First-principles data

OsP2(101)/RuP2(101) interface / r2SCAN+rVV10 / work of separation (WoS): 4.00 J/m2 / minimum interfacial distance: 2.37 Å / interface dipole barrier: -0.00576 eV